{"compound": "orthorhombic Mn2TaB4", "space_group": "Immm", "method": "r2SCAN meta-GGA", "E_f [eV atom⁻¹]": -0.60}
{"compound": "AlB2-type MgB2", "method": "DFT (PBEsol)", "E_f [eV atom⁻¹]": -0.13, "experiment": "formation enthalpy = -13.3 kcal/mol (298 K)"}
{"compound": "monoclinic SnRuMn", "space_group": "C2/m", "method": "r2SCAN meta-GGA", "E_f [eV atom⁻¹]": -0.12}
{"compound": "monoclinic Na2GeS3", "space_group": "P21/c", "method": "r²SCAN+rVV10", "E_f [eV atom⁻¹]": -1.00}
{"compound": "orthorhombic Ti3B4", "space_group": "Immm", "method": "r2SCAN meta-GGA", "E_f [eV atom⁻¹]": -1.00}
{"compound": "monoclinic AgLiCl4", "space_group": "C2/c", "method": "rev-vdW-DF2", "E_f [eV atom⁻¹]": -0.94}
{"compound": "monoclinic MgAg2GeS4", "space_group": "Pc", "method": "r2SCAN meta-GGA", "E_f [eV atom⁻¹]": -0.66}
{"compound": "orthorhombic Sn5Sc2", "space_group": "Pmmn", "method": "DFT (PBEsol)", "E_f [eV atom⁻¹]": -0.47}
{"compound": "trigonal Pb3Sr9N2", "space_group": "P-3m1", "method": "r2SCAN meta-GGA", "E_f [eV atom⁻¹]": -0.78}
{"compound": "tetragonal Cr4Mo", "space_group": "I4/m", "method": "r2SCAN meta-GGA", "E_f [eV atom⁻¹]": 0.10}
{"compound": "Nb3B2", "space_group": "P-3m1", "method": "r²SCAN+rVV10", "E_f [eV atom⁻¹]": -0.43}
{"compound": "orthorhombic TaTiLaO6", "space_group": "Pna21", "method": "r2SCAN meta-GGA", "E_f [eV atom⁻¹]": -3.48}